Simulation summary

Formula  Symmetry  Theory  Result
C10H11Cl4GaN2  Cmc21, No. 36  HSE06  calculated minimum direct band gap 4.69 eV; calculated band gap with SOC 4.63 eV
EuHfF7  P21, No. 4  r2SCAN shifted to the HSE06 gap  refractive index at 589 nm for light polarized at 13° to a 1.43; b-axis refractive index at 589 nm 1.44; principal index of refraction at λ = 589 nm with vibration direction 26° from c 1.45
Y2MgS3  I4/mmm, No. 139  r²SCAN  imaginary part of the interband dielectric function at 0.5 eV 2.6; imaginary part of the interband dielectric function at 0.75 eV 22; imaginary part of the interband dielectric function at 1 eV 14; imaginary part of the interband dielectric function at 1.25 eV 6.7; imaginary part of the interband dielectric function at 1.5 eV 2.2; imaginary part of the interband dielectric function at 2 eV 3.1
MgInCrO4  P4122, No. 91  r2SCAN+U  nearest-neighbour Mg–O distance 1.99 Å; nearest-neighbour Cr–O distance 2.00 Å; nearest-neighbour In–O distance 2.16 Å
Sr2Ni2In  Immm, No. 71  r²SCAN  Sr 4d partial density of states at the Fermi level per eV per Sr atom 0.41; Ni 3d partial density of states at the Fermi level per eV per Ni atom 0.69; In 5s partial density of states at the Fermi level per eV per In atom 0.040; In 5p partial density of states at the Fermi level per eV per In atom 0.84
NaAlNpO5  C2/c, No. 15  r²SCAN  conduction-band density-of-states effective mass 6.5 m_0; 300 K effective density of conduction-band states NC 4.2e+20 per cm³; energy difference from the first conduction band to the next with the same spin 0.00 eV; hole DOS mass mdh 47 m_0; valence-band effective DOS at 300 K 8e+21 per cm³; ΔE to next VB (same spin) 0.00 eV
ErZnIn  P63/mmc, No. 194  r²SCAN  plasma frequency ωp 4.22 eV; r.m.s. Fermi speed 4.83 ×10⁵ m/s; interconnect figure of merit ρλ 15.8 ×10⁻¹⁶ Ω m²; lowest Drude plasma frequency 3.49 eV; maximum plasma frequency 4.54 eV; ρ0λ along the best axis 14.8 ×10⁻¹⁶ Ω m²
Ga3Al2P3S3  Pmm2, No. 25  r²SCAN  electron effective mass along c 0.40 m_0; me*[010] 0.49 m_0; electron mass parallel to the a-axis 0.75 m_0
Sc3O3Se  R-3, No. 148  r²SCAN  valence-band separation Ev1 − Ev2 2.40 eV
Tl2SnS3  C2/m, No. 12  r2SCAN+rVV10  ratio of bulk to shear moduli (K/G) 2.65; longitudinal sound velocity vL 2.57 km/s; transverse wave speed cT 1.29 km/s; mean sound velocity vm 1.45 km/s; θ_Debye 143 K; minimum lattice contribution to the thermal conductivity 0.32 W/mK
CaLaIn6  P4/mmm  r²SCAN  imaginary part of the interband dielectric function at 0.5 eV 55; imaginary part of the interband dielectric function at 0.75 eV 62; imaginary part of the interband dielectric function at 1 eV 52; imaginary part of the interband dielectric function at 1.25 eV 50; imaginary part of the interband dielectric function at 1.5 eV 39; imaginary part of the interband dielectric function at 2 eV 18
BaAg2SnTe4  I222, No. 23  r2SCAN+rVV10  g(EF) 0.032 per eV per atom